Simulation summary

HSE06 predicts that Ba<sub>3</sub>EuH<sub>4</sub>Cl<sub>4</sub> (I4mm, tetragonal) has a conduction-band effective mass of 0.54 m₀.
HISS+SOC gives Bi<sub>2</sub>In<sub>3</sub>SbTe<sub>9</sub> (Cm, monoclinic) a calculated E<sub>g</sub> of 0.26 eV.